DFT results

WC predicts that LuMgNO in P4/mmm has an average electron effective mass of 0.18 m_e.
DFT (LDA) predicts that Ga2BNP2 in Cm (remark: doubtful: the gap is so narrow that the bands may be inverted) has an average electron effective mass of 0.35 m_e.
DFT-PBEsol predicts that In2SeCl4 in I4/mmm has an average electron effective mass of 0.83 m_e.
N12 predicts that RbCaH2F in P4/mmm has an average electron effective mass of 0.50 m_e.
r2SCAN+D3(BJ) predicts that ZrTiS4Br3Cl in P1 has an average electron effective mass of 3.33 m_e.
HISS predicts that SnSi4C5 in Imm2 has an average electron effective mass of 0.29 m_e.
AM05 predicts that rubidium cesium niobium selenide (Rb2CsNbSe4) in I-42m has an average electron effective mass of 1.06 m_e.
r2SCAN+D4 predicts that Li2RaSiS4 in I-42m has an average electron effective mass of 0.45 m_e.